Computed values

1. Mo2Si5C7 (No. 160): PBEsol heat of formation 0.00 eV/atom
2. fcc nickel: r2SCAN+rVV10 density of electronic states g(E) within roughly 0.4 eV on either side of the Fermi level 1.205 states/eV per atom, spin polarization ratio near the Fermi energy -74.05 %, maximum local spin moment 0.748 μ_B [measured: ordered moment = 0.6 μB (fcc, for Ni, 0 K, neutron diffraction)]
3. Ta3Nb2Se4 (No. 8): PET-MAD-S 1.6 (machine-learned potential) v_t (polycrystal) 2.527 km s⁻¹, θ_D^el 316.4 K
4. BaCa2LaNi (No. 123): BLYP density of electronic states g(E) within roughly 0.4 eV on either side of the Fermi level 1.000 states/eV per atom
5. In3Ga2P4Sb (No. 160), (11-20)-oriented surface, 4.1 Å thick: PET-OMAD-S (machine-learned potential) specific surface energy 0.48 J m⁻²
6. La6C2N (No. 12), (010)-oriented surface, 5.5 Å thick: HSE06 density of electronic states g(E) within roughly 0.2 eV on either side of the Fermi level 0.866 states/eV per atom
7. ZrTi3N (No. 221), neutral Ti_Zr center, 35 atoms/cell: r2SCAN+SOC density of electronic states g(E) within roughly 0.4 eV on either side of the Fermi level 0.932 states/eV per atom
8. Ta2Mn3Si (No. 194), (10-10)-oriented surface, 12.5 Å thick: HSE06 density of electronic states g(E) within roughly 0.2 eV on either side of the Fermi level 0.400 states/eV per atom, maximum local spin moment 4.000 μ_B
9. orthorhombic La2CoO4 (No. 64): TM (remark: doubtful: it includes the strain energy of another functional's geometry) heat of formation -2.78 eV/atom
10. Cu2Al3 (P-3m1), Zn substituting for Al (6-fold site), 1 in 18: HSE12s density of electronic states g(E) within roughly 0.4 eV on either side of the Fermi level 0.231 states/eV per atom
11. Sr3Bi2S4Te2 (R-3m), K substituting for Sr (site 2 of 2), 1 in 9: rVV10 (remark: doubtful: it relaxed to a cell whose proportions differ from the given one's by over 8%) net spin magnetic moment per cell 0.547 μ_B, maximum local spin moment 0.119 μ_B
12. V2CrMn (No. 123), Mo_Mn center, on 1 of 8 sublattice sites: PBEsol energy of substitution 0.78 eV
13. Sb2H8IBr (No. 99): HSE06+D3 mass per unit volume 3.807 g/cm³, mean nearest-neighbor separation 1.861 Å, lattice parameter a 6.429 Å, cell parameter along the c axis 4.837 Å, average distance d_avg from Br to the 4 nearest atoms 2.782 Å, average distance d_avg from I to the 4 nearest atoms 2.729 Å
14. MgScPt (No. 62): r2SCAN average volume per atom 18.9 Å³ per atom
15. Ag2SeO4 (Fddd), (001) surface, 9.4 Å film: r2SCAN E_vac − E_CBM 5.32 eV
16. Ir2AuTe4 (No. 227), P_Te center, on 1 of 32 sublattice sites: HSE06 density of electronic states g(E) within roughly 0.4 eV on either side of the Fermi level 0.311 states/eV per atom
17. RaGa2SiSe6 (No. 1), neutral V_Ga center (site 1 of 2), 30 atoms/cell: HSE06 calculated maximum gap around the Fermi energy 1.790 eV, calculated energy separation between the highest filled and lowest empty states 0.000 eV
18. TaSiP (No. 129), (100)-oriented surface, 10.2 Å thick: HSE06 calculated energy gap 0.00 eV
19. Hf3Sn5B4N4 (No. 8): PBEsol average distance d_avg from Hf to the 5 nearest atoms 2.256 Å, average distance d_avg from Sn to the 5 nearest atoms 2.608 Å
20. LaRhNiSnAs (No. 129), (101)-oriented surface, 11.9 Å thick: optB86b-vdW vacuum work function 3.41 eV
21. BeCN2, (100) thin film, ca. 9 Å thick, in the ordered crystal's own setting, outermost C sites occupied by Si: LDA E_vac − E_CBM 4.87 eV
22. Ba2ZrTiO6 (No. 225), vanadium atom occupying a Ti lattice site, on 1 of 4 sublattice sites: r2SCAN net spin magnetic moment per cell 1 μ_B, maximum local spin moment 0.851 μ_B
23. LaTaN2O (No. 57), (010)-oriented surface, 8.4 Å thick: vdW-DF calculated energy gap 1.88 eV [measured: bulk LaTaN2O (perovskite): optical gap = 2.0 eV (powder, 298 K, diffuse reflectance onset)]
24. Ca2LuSbO6 (R-3), (11-20) surface, 5.7 Å film: PBEsol calculated minimum direct band gap 2.179 eV
25. Y3PdPtCd4 (No. 8): PET-OMAD-S (machine-learned potential) heat of formation -0.61 eV/atom
26. Ba3Al2Ge4 (No. 12): PET-MAD-S 1.6+D3(BJ) (machine-learned potential) heat of formation -0.64 eV/atom
27. HgZnS2 (No. 26), (010)-oriented surface, 20.7 Å thick: TASK E_vac − E_CBM 4.05 eV
28. GaAl2AsSb2 (No. 119): PET-OMAD-S+D3(BJ) (machine-learned potential) (remark: without LO-TO splitting) top zone-centre optical mode 353 1/cm
29. HfTi3Al2 (No. 164), Nb_Hf center, on 1 of 6 sublattice sites: N12 (remark: doubtful: it includes the strain energy of another functional's geometry) energy of substitution 0.10 eV
30. TaTi2Si3 (No. 10): r2SCAN average volume per atom 14.9 Å³ per atom
31. Ta2WMoN4 (No. 156), As_N center (next to 6 Ta), on 1 of 16 sublattice sites: PBEsol density of electronic states g(E) within roughly 0.4 eV on either side of the Fermi level 0.309 states/eV per atom
32. Bi2IBr5 (P1): HISS calculated energy gap 3.72 eV